compound	symmetry	system	functional	remark	result
Ge7 Si2 Sn3	Cm	-	PET-OMat-S (machine-learned potential)	-	E_form 0.08 eV/atom
Ge1 Pb1 Pd5	P4/mmm	-	DFT-HSE06	-	DOS within ~0.2 eV of E_F 0.146 states/eV per atom; arithmetic mean of the Voigt and Reuss shear moduli 54.54 GPa; modulus of elasticity (Hill average) 145.9 GPa; C11 202.8 GPa; C12 144.0 GPa; C13 109.6 GPa
C1 Ge2 Si7	Imm2	+3% shear strain between [010] and [100]	DFT-r2SCAN	doubtful: the gap is so narrow that the bands may be crossed or inverted	calculated min. direct gap 0.061 eV
Cu1 Mn1 Rb1 Te2	I-4m2	+1.2% uniaxial strain along [001]	DFT-r2SCAN	-	volume 29.5 Å^3/atom
CuCrO2	P63/mmc	+0.75% biaxial strain in the (0001) plane	TM	-	net magnetization 0.75 μ_B/atom
ordered Ga0.5Al0.5As0.5Sb0.5	P3m1	on the lattice of GaAlPSb	PET-OMAD-S (machine-learned potential)	-	C44 24.55 GPa; polycrystalline Poisson's ratio ν (Hill average) 0.320; longitudinal wave speed c_L in a polycrystal 4.727 km/s; shear sound speed (polycrystalline) 2.435 km/s; Debye temperature from elastic constants 279.9 K
Ni1 P2 Si1	P-4m2	+0.5% biaxial strain in the (001) plane	DFT-HSE06	-	calculated energy band gap 0.00 eV
Hg3 Pb1 Se1 Te3	Pmm2	on the lattice of PbCd3SeTe3	DFT-PBEsol	-	calculated energy band gap 0.37 eV